{"compound": "Ag4InY", "space_group": "F-43m", "system": "-0.5% biaxial strain in the (001) plane", "method": "LDA", "E(ε) − E(0) [meV atom⁻¹]": 0.456, "mean in-plane normal stress in the tension-positive convention [GPa]": -0.773}